Computed values

We ran LAK on Rh3NiZn4 (P4/mmm, #123) and found that its density of states within about 0.4 eV of the Fermi energy is 0.590 states/eV per atom.
When ordered Mo0.5W2.5Si (P-4m2, #115) is calculated with MS2, the cell volume per atom is 14.5 A^3/atom.
When the Pd_Cu defect (site 2 of 2) in PtCu3 (I4/mmm, #139) (sublattice concentration 1/24) is calculated with DFT (PBEsol), the energy of substitution is 0.15 eV.
When Mn substituting for Mg in MgYAu2 (P63/mmc) (1 in 8) is calculated with DFT (PBEsol), the energy of substitution is 1.42 eV.
When a neutral Sc-on-Zn antisite (site 1 of 3) in Sc4IrZn3 (P4/mmm) (32-atom cell) is calculated with HSE06 hybrid DFT, the density of states within about 0.4 eV of the Fermi energy is 0.526 states/eV per atom.
We ran HSE06 hybrid DFT on the P_S defect (site 3 of 3) in Ba2HgS3 (Pnma, #62) (x_P = 8.33%) and found that its theoretical highest occupied to lowest unoccupied eigenvalue gap is 0.100 eV, its net μ_spin per cell is 1 μB and its maximum atom-resolved spin moment is 0.367 μB.
When a two-dimensional crystal of ThOI2 (R3m, #160) (2-layer stack) is calculated with HSE12, the electron affinity (EA) is 3.79 eV.
When the Mg_Zn defect (site 1 of 4) in Cd3Zn4O7 (Cm, #8) (sublattice concentration 1/12) is calculated with HSE06 hybrid DFT (remark: doubtful: it includes the strain energy of another functional's geometry), the energy of substitution is -2.39 eV.
When Fe2Rh8Zn2Sn3Pb (I4/mmm, #139) is calculated with HSE06 hybrid DFT, the density of states within about 0.4 eV of the Fermi energy is 0.300 states/eV per atom, the spin polarization ratio near the Fermi energy is -32.21 % and the maximum atom-resolved spin moment is 3.648 μB.
When TiRu2Ni2Al3 (Amm2, #38) is calculated with r2SCAN+rVV10, the E_f is -0.73 eV atom⁻¹.
We ran HSE06 hybrid DFT on In5NAs3Sb(11-20) surface (R3m, #160) (6.3 Å thick layer) and found that its electron affinity (EA) is 4.22 eV.
When Rb2InBiI6 (R3, #146) is calculated with DFT (PBEsol), the theoretical largest energy gap near the Fermi level is 0.927 eV and the theoretical highest occupied to lowest unoccupied eigenvalue gap is 0.927 eV.
When Ba4CoNi3Ga8 (Cm, #8) is calculated with HSE06 hybrid DFT (remark: doubtful: it includes the strain energy of another functional's geometry), the E_f is -0.37 eV atom⁻¹.
When FeCo2B(010) surface (Pnma, #62) (9.8 Å thick layer) is calculated with PBEsol+DMFT, the theoretical Eg is 0.00 eV.
When Rb2PdSe2 (Immm, #71) is calculated with HSE06 hybrid DFT, the VRH shear modulus G is 13.84 GPa, the E_Hill is 35.73 GPa, the isotropic Poisson ratio (VRH) is 0.291, the speed of sound (longitudinal, polycrystalline) is 3.112 km s⁻¹, the speed of sound (shear waves, polycrystal) is 1.690 km s⁻¹ and the ΘD (elastic) is 181.0 K.
When B substituting for C (site 2 of 6) in Al4Hf2ZrC6 (R3m) (1 in 24) is calculated with DFT (PBEsol), the density of states within about 0.4 eV of the Fermi energy is 0.144 states/eV per atom.
We ran DFT (PBEsol) on the Al_Hg defect (site 1 of 3) in Hg5O4Br2 (Ibam, #72) (sublattice concentration 1/20) (remark: doubtful: two programs disagree under PBEsol) and found that its energy of substitution is -5.31 eV.
When RbTmO2 (R-3m, #166) is calculated with OFR2, the net spin moment is 0.50 μB per atom.
We ran HSE06 hybrid DFT on vanadium replacing Si in zinc blende Si0.5Ge0.5 (F-43m, #216) (sublattice concentration 1/27) (remark: doubtful) and found that its net μ_spin per cell is 3 μB and its maximum atom-resolved spin moment is 2.184 μB.
When Ni2Cu(001) surface (I41/amd, #141) (20.9 Å thick layer) is calculated with r2SCAN meta-GGA, the surface formation energy is 2.12 J/m2.
We ran vdW-DF-C09 on Y5Bi4Sb (Immm) and found that its density of states within about 0.4 eV of the Fermi energy is 0.172 states/eV per atom.
When a neutral As interstitial in Ga8PAs4Sb3 (R3m) (48-atom cell) is calculated with GAM, the theoretical highest occupied to lowest unoccupied eigenvalue gap is 0.000 eV.
When the neutral v_Ni defect in Ni2Se3 (R-3c, #167) (30-atom supercell) is calculated with optB86b-vdW, the density of states within about 0.4 eV of the Fermi energy is 0.619 states/eV per atom.
We ran BEEF-vdW on a (010) film of TiNb3Ga2 (about 13 Å thick (on the ordered crystal's own axes), with In for the outermost Ga) and found that its theoretical Eg is 0.00 eV.